Simulation summary

[LDA + Landauer transport] Co_Ni substitution at the Σ3 (111)[1-10] STGB in CsCl-type NiAl, number of solute atoms per unit GB area = 7.04 nm⁻² (remark: the same calculation in r2SCAN missed its lab check on pure metals' clean boundaries; what a magnetic solute adds depends strongly on the functional; the functionals differ on the solute's moment; may not be converged; its magnetic state is unsure): specific resistance for spin-up electrons = 1.82 fΩ m², spin-resolved specific resistance (spin down) = 1.82 fΩ m²
[rev-vdW-DF2] amorphous InGaZnO4 with 6.9 OH per nm², band of the symmetric N-C stretch of CH3 bonded to N (one mode per cell) at the reacting site before the step O-H* + O-SiMe2(NMe2)* → (O)2SiMe2* + HNMe2 (earlier: SiMe2(NMe2)2 binds at O-H and loses NMe2 as HNMe2), 1.2 nm² cell (remark: not checked against measurements; one small patch, and a learned potential made the glass): infrared band strength per cell for out-of-plane polarisation = 14 km/mol